Computed values

We ran HSE06@PBE on a 2D sheet of GeBiSbTeSe₃ (remark: doubtful) and found that its conduction band minimum below the vacuum level is 4.58 eV.
We ran rev-vdW-DF2 on ordered Sn₀.₇₅Ge₀.₂₅Se in Cm and found that its volume is 27.1 A^3/atom.
We ran PBEsol on a K-for-La substitution in CaCu5-type LaNi₅ (25% K) (remark: doubtful) and found that its net spin magnetization integrated over the cell is 6.157 μB.
When Li₂AgIn₂ in R3m is calculated with r2SCAN (remark: doubtful: the cell and its end members may not have kept one structure), the mixing energy relative to Li₃In₂ and Ag₃In₂ in the R-3m structure is -42.18 meV atom⁻¹.
We ran PBEsol on ordered CsIn₀.₅Al₀.₅Br₂Cl(100) surface in I4/mmm (15.8 Å film) (remark: doubtful: the cells may differ in a second way, such as a distortion that only some of them made, so their differences needn't come from the stated change) and found that its average nearest-neighbor distance is 2.658 Å, its film thickness t from the outermost nuclear positions is 19.09 Å and its closest atom–atom distance is 2.168 Å.
When AgRhO₂(10-10) surface in P6₃/mmc (10.6 Å film) is calculated with PBEsol, the conduction band minimum below the vacuum level is 4.68 eV.
We ran rev-vdW-DF2 on WSeTe in P-3m1 and found that its a is 3.418 Å and its c is 13.62 Å.
We ran PBEsol on a film with its surfaces parallel to the (001) planes of BaLa₂HfO₆ (about 9 Å thick (on the ordered crystal's own axes), with Bi for the outermost La) and found that its calculated direct band gap is 2.984 eV.